Calculated properties

* Ti4Cr3LaO12 (Im-3): r2SCAN+U electrons per atom (filled shells, Ti 3d) 1.9, band centre from the Fermi level (filled shells, Ti 3d) -5.78 eV, electrons per atom (filled shells, O 2p) 5.0, band centre from the Fermi level (filled shells, O 2p) -5.50 eV
* PuAgBa2O6 (C2/m): r2SCAN+U electrons per atom (filled shells, Ag 4d) 9.7, band centre from the valence band top (filled shells, Ag 4d) -2.13 eV, electrons per atom (filled shells, Ba 5p) 5.9, band centre from the valence band top (filled shells, Ba 5p) -11.60 eV, electrons per atom (filled shells, Pu 6d) 1.7, band centre from the valence band top (filled shells, Pu 6d) -4.04 eV
* CdCoLa4 (F-43m): DFT (r2SCAN) electrons per atom (filled shells, La 5d) 2.4, band centre from the Fermi level (filled shells, La 5d) -1.31 eV, electrons per atom (filled shells, La 4f) 0.1, band centre from the Fermi level (filled shells, La 4f) -1.03 eV, electrons per atom (filled shells, Co 3d) 7.9, band centre from the Fermi level (filled shells, Co 3d) -1.48 eV
* TiTa3Mo4 (P4/mmm): DFT (r2SCAN) electrons per atom (filled shells, Ti 3d) 2.8, band centre from the Fermi level (filled shells, Ti 3d) -1.34 eV, electrons per atom (filled shells, Ta 5d) 3.9, band centre from the Fermi level (filled shells, Ta 5d) -2.02 eV, electrons per atom (filled shells, Mo 4d) 5.4, band centre from the Fermi level (filled shells, Mo 4d) -1.87 eV
* MoCr2Ir5 (Fmm2): DFT (r2SCAN) electrons per atom (filled shells, Mo 4d) 5.2, band centre from the Fermi level (filled shells, Mo 4d) -3.52 eV, electrons per atom (filled shells, Cr 3d) 5.0, band centre from the Fermi level (filled shells, Cr 3d) -2.50 eV, electrons per atom (filled shells, Ir 5d) 7.8, band centre from the Fermi level (filled shells, Ir 5d) -3.88 eV
* InSiP3 (Pnma): DFT (r2SCAN) electrons per atom (filled shells, In 5s) 1.0, band centre from the valence band top (filled shells, In 5s) -6.70 eV, electrons per atom (filled shells, In 5p) 1.7, electrons per atom (filled shells, Si 3p) 2.4, electrons per atom (filled shells, P 3p) 3.6, band centre from the valence band top (filled shells, P 3p) -4.09 eV
* K4As2O7 (C2/c): DFT (r2SCAN) electrons per atom (filled shells, K 3p) 6.0, band centre from the valence band top (filled shells, K 3p) -11.22 eV, electrons per atom (filled shells, As 4s) 0.5, band centre from the valence band top (filled shells, As 4s) -7.55 eV, electrons per atom (filled shells, As 4p) 1.2, band centre from the valence band top (filled shells, As 4p) -3.82 eV
* Pu3CeBa4O12 (Cm): r2SCAN+U electrons per atom (filled shells, Pu 6d) 1.5, band centre from the valence band top (filled shells, Pu 6d) -3.65 eV, electrons per atom (filled shells, Pu 5f) 4.8, band centre from the valence band top (filled shells, Pu 5f) -1.46 eV, electrons per atom (filled shells, O 2p) 4.9, band centre from the valence band top (filled shells, O 2p) -2.87 eV